First-principles data

Q: What does PET-OMat-S (machine-learned potential) give for a neutral O vacancy defect in ZnO (supercell size: 36 atoms, chemical potential limit: Zn-rich)?
A: The E_form is 0.87 eV.

Task: estimate the PBE result for a neutral native As interstitial in InAlGa₁₀P₁₀As₂ (#1) (24-atom cell, chemical potentials of the pure elements) (remark: doubtful: it includes the strain energy of another functional's geometry).
Answer: E_form 2.93 eV

Q: What does SCAN give for a neutral Se vacancy defect in PbSe (#139) (+1% biaxial (001) strain, 32-atom supercell, Se-rich conditions) (remark: doubtful: it includes the strain energy of another functional's geometry)?
A: The E_form is 2.45 eV.

Q: What does PET-OMat-S (machine-learned potential) give for a neutral Te-on-Pt antisite defect in PtPdTe₂ (#164) (36-atom cell, chemical potentials of the pure elements)?
A: The E_form is 1.69 eV.

Q: What does r2SCAN give for a neutral H interstitial in In2NAs (R3m) (under -2% of biaxial strain in the (0001) plane (on the ordered crystal's own axes), 28-atom cell, from the pure elements)?
A: The E_form is -0.13 eV.

Task: estimate the PBE result for a neutral Se vacancy defect (site 5 of 6) in ZrHf₃Se₆Te₂ (#6) (24-atom cell, chemical potentials of the pure elements) (remark: doubtful: it includes the strain energy of another functional's geometry).
Answer: E_form 3.71 eV

Q: What does revPBE give for a neutral Ag vacancy defect (site 6 of 10) in Sn₃Cu₂Ag₁₀Sb (#6) (32-atom cell, chemical potentials of the pure elements) (remark: doubtful: it includes the strain energy of another functional's geometry)?
A: The E_form is 0.27 eV.

Task: estimate the PBEsol+D3 result for a neutral Li-on-Si antisite in Li2SiO3 (Cmc21) (48-atom cell, from the pure elements) (remark: doubtful: it includes the strain energy of another functional's geometry).
Answer: E_form 9.62 eV